Calculated properties

formula; theory; remark; result
tetragonal tin(110) on top of cubic zinc sulfide (110); r2SCAN+rVV10 with HSE06 band edges; this method failed a lab check: a barrier's change between two metals on one substrate; "electron Schottky barrier 1.71 eV; hole Schottky barrier 1.69 eV"
orthorhombic copper germanium telluride (101) on top of hexagonal potassium bismuthide (10-10); r2SCAN+rVV10 with HSE06 band edges; this method failed a lab check: a barrier's change between two metals on one substrate; electron Schottky barrier 0.124 eV